Simulation summary

According to rev-vdW-DF2, the surface reaction CH$_2$CHCH$_2$* + O* ⟶ CH$_2$CHCH* + OH* on the Ru(0001) slab (remark: this method missed its lab check) has an activation barrier from reactants adsorbed at infinite separation of 1.46 eV.
At the r²SCAN+rVV10//rev-vdW-DF2 level, the reaction Al(N(CH3)2)3* + IrCl(CO)3* → Al(N(CH3)2)3Cl* + Ir(CO)3* on Al/Ir-terminated IrAl(110) (remark: the same calculation in rev-vdW-DF2 missed its lab check; a much lower path may exist) shows an activation barrier from reactants adsorbed at infinite separation of 1.24 eV.
According to r²SCAN+rVV10//rev-vdW-DF2, the reaction Mo(acac)* + H* → Mo* + Hacac* on Mo(110) (Hacac: acetylacetone (enol), acac: acetylacetonate) (remark: the same calculation in rev-vdW-DF2 missed its lab check; the barrier may be far too high, as the path may not begin at the reactant's lowest pose; only an estimate, as no saddle converged) has an activation barrier from reactants adsorbed at infinite separation of 1.50 eV.
According to rev-vdW-DF2, the reaction TiCl$_4$* + H* → TiCl$_3$* + HCl* on Al-terminated Al$_3$Ti(110) (remark: this method missed its lab check) has an activation barrier from reactants adsorbed at infinite separation of 1.89 eV.